Calculated properties

MACE-MPA-0 (machine-learned potential) predicts that a neutral Ga vacancy defect in AgGaSr2 (P2_1/m) (32-atom cell, from the pure elements) has a ΔE_f of 0.83 eV.

LDA predicts that an As substitutional on Ge (next to 4 Sn) in Ge7Sn5 (P3) (1 in 21) has a density of states within about 0.4 eV of the Fermi energy of 0.204 states/eV per atom.

r2SCAN+rVV10 gives the (001) surface of MoCoNi2 (Cmcm) (8.3 Å film) a WF of 5.23 eV.

HSE06 predicts that NiPd2Te6(10-10) surface (P-31m) (6.0 Å film) (remark: doubtful: it includes the strain energy of another functional's geometry) has a surface formation energy of 0.56 J/m2.